- InGaS3 (Cmc21), Sn on In's site: HSE06 hybrid DFT transition level above valence band (+1/0) 2.01 eV, transition level below conduction band (+1/0) 0.76 eV, transition level above valence band (0/-1) 2.14 eV, transition level below conduction band (0/-1) 0.63 eV